Computed values

r2SCAN run on (210)-oriented MgBa₄Sb₃O₁₂ surface (Im3̄m) finished: surface energy γ = 0.85 J/m2
r2SCAN run on (112̄0)-oriented Au₅Ag₃S₄ surface (R3̄m) finished: surface energy γ = 0.49 J/m2
r2SCAN+rVV10 run on (130)-oriented CdRb₂SiTe₄ surface (C2) finished: surface energy γ = 0.23 J/m2
r2SCAN+rVV10 run on (101)-oriented ordered Sb₂Se₂.₅S₀.₅ surface (P2₁) finished: surface energy γ = 0.36 J/m2
r2SCAN run on (100)-oriented VPdB₅P₆O₂₆ surface (P2) (remark: may be polar) finished: surface energy γ = 0.98 J/m2
r2SCAN+rVV10 run on Ca4Sb2S (I-42d), (100) surface finished: surface energy γ = 0.65 J/m2
r2SCAN run on (021)-oriented FeMnSi₂ surface (P2₁) finished: surface energy γ = 1.92 J/m2
r2SCAN run on LiCaSb (Pnma), (001) surface finished: surface energy γ = 0.72 J/m2
r2SCAN+rVV10 run on (100)-oriented Zn(C₂H₃O₂)₂·2H₂O surface (C2/c) finished: surface energy γ = 0.11 J/m2
r2SCAN run on (100)-oriented ordered Sn₀.₂₅Ge₀.₇₅O₂ surface (Cmmm) finished: surface energy γ = 1.15 J/m2
r2SCAN run on (0001)-oriented WAl₆O₁₂ surface (R3̄) finished: surface energy γ = 1.08 J/m2
r2SCAN+rVV10 run on (101)-oriented Cd₂PCl surface (I4̄2d) (remark: perhaps lowered by a distortion) finished: surface energy γ = 0.50 J/m2